First-principles data

hybrid DFT (HSE06) run on tetragonal Y₂ZrSb₃ in I4/mmm, Sb-site P (next to 2 Y and 4 Zr), on 1 of 15 sublattice sites finished: substitutional energy = -1.4 eV
DFT (r2SCAN) run on monoclinic Pd₄Au₂Cu₅ in C2/m, (100) slab, 12.8 Å thick film finished: surface formation energy = 1.7 J/m2
DFT (LDA) run on monoclinic InNbO₄ in P2/c, In-site Ga, on 1 of 4 sublattice sites (remark: doubtful: it includes the strain energy of another functional's geometry) finished: substitutional energy = -0.3 eV
OFR2 run on Ba6TiO8 in Fm-3m (remark: doubtful: it includes the strain energy of another functional's geometry) finished: E_form = -2.8 eV atom⁻¹